Calculated properties

## La2NiSi3 (lanthanum nickel silicide) (P-6m2), (11-20) facet, film thickness 6.0 Å
LDA results
γ_surf: 1.39 J/m²